Mg3CdSe2Te2 (No. 47); MS2; effective mass of electrons: 0.16 m0
Sn2GeSiO8 (No. 47), (100) in-plane biaxial strain of +2%; DFT (r2SCAN); effective mass of electrons: 0.24 m0